- interstitially incorporated O2 molecule in underdense amorphous InGaZnO4 (density 4.75 g cm⁻³), located by a void, where at net charge 0 it sits as triplet molecular O2, one end forming a 2.42 Å Zn–O bond and the other O free of metal bonds: DD-PBE0 (remark: a learned potential made the glass; not checked against measurements, and a related check on crystals missed; one site in one model) effective correlation energy U 0.24 eV
- antipolar o-phase of ZrO2 with space group P 2_1/b 2_1/c 2_1/a (Pbca), on a (101) polar-phase template at -2% epitaxial strain, each phase in its own minimum-energy orientation: r2SCAN+rVV10 (remark: not checked against measurements) shortest edge length of the pseudo-cubic unit cell 4.960 angstrom, intermediate axis length of the pseudocubic unit cell 5.069 angstrom, longest cell edge in the pseudocubic setting 5.254 angstrom
- hexagonal TaN (P-6m2), free-standing (10-10) slab, 3.05 nm thick,, 24-atomic-layer slab, asymmetrically terminated, topmost layer Ta: RPBE on rescaled r2SCAN geometries (remark: this method missed its lab check on elements' work functions) WF (avg. of top and bottom faces) 5.23 eV
- α-quartz SiO2(0001) originally carrying 9.7 geminal silanols per square nanometre, with Cl in place of OH at 9.7 per square nanometre, recoil ejection of OSiCl3 from the surface, 21.11 eV center-of-mass recoil of OSiCl3 along the outward normal, with its O atom 2.95 Å below the highest atom and 1 O-Si bond to the substrate, cell area 1.44 nm², T = 0 K, one trajectory: r2SCAN molecular dynamics atomic-sphere magnetic moment of the OSiCl3 group at t = 9.9 fs 0.00 Bohr magnetons, atomic-sphere magnetic moment of the OSiCl3 group at t = 20.25 fs 0.00 Bohr magnetons, atomic-sphere magnetic moment of the OSiCl3 group at t = 32.58 fs 0.00 Bohr magnetons, atomic-sphere magnetic moment of the OSiCl3 group at t = 45.79 fs 0.00 Bohr magnetons, atomic-sphere magnetic moment of the OSiCl3 group at t = 63.01 fs 0.00 Bohr magnetons, atomic-sphere magnetic moment of the OSiCl3 group at t = 82.93 fs 0.00 Bohr magnetons
- bare W(110) surface, Cl atom (in Cl2Ti; bonded to Ti, and to W of the surface; one of 2 alike) of the adsorbed product of the step TiCl3* → TiCl2* + Cl* (earlier: TiCl4 dissociates at its bond to Cl), coverage 0.88 × 10¹⁴ cm⁻²: r2SCAN on r2SCAN+rVV10 geometries (remark: the product may have lower forms) Bader charge on Cl in the ground state -0.67 e, Bader charge of Cl with the core hole (hole charge included) -0.07 e, increase in the adsorbate's Bader electron population with the core hole (an overestimate of the charge transfer) 0.65
- HfO2 (Pca21), C on O's site next to Si on Hf's site, charge +4, at a 4-fold site of O, C1 symmetry, local vibrational mode: the highest of 5, mainly a stretch of O-C: r2SCAN (remark: its lab check passed, but had no case like this) harmonic wavenumber 1438 cm-1, harmonic frequency with ¹³C substituted for ¹²C at the defect C atom 1402 cm-1, harmonic LVM frequency ω with ³⁰Si instead of ²⁸Si as the defect Si atom 1437 cm-1, ¹⁸O-labelled mode wavenumber in the harmonic approximation (label replacing one ¹⁶O at 1.28 Å from the C of the defect) 1416 cm-1
- h-BN, Mg_B defect, at the measured lattice, charge +1, spin 1, about C3v symmetry, nucleus: B with 3 N at 1.44 to 1.45 Å, 2.78 Å from the atom with the most spin, mean of 3 alike: DD-PBE0 on HSE06 geometries isotropic hyperfine parameter a for ¹¹B -1.07 MHz, A_dip(¹¹B) (A∥ = A_iso + 2A_dip) 0.40 MHz, ¹¹B nuclear quadrupole coupling eQV_zz/h 3.74 MHz, atomic spin population (Voronoi partitioning) 0.001 electrons
- quartz-type GeO2, Ni interstitial migration, path: the lowest for long-range travel along one line, charge +2: r2SCAN (remark: a rival form or path lies close; the supercell may bias an open shell's anisotropy; not checked against measurements) strain derivative of the migration barrier for biaxial strain in the (001) plane (tensile positive) -14 meV/%, lowest (signed) strain coefficient of the migration energy among orientations, under uniaxial tension along [100] -20 meV/%, upper limit over orientations of the slope of hopping barrier versus tensile strain, uniaxial loading along [100] 26 meV/%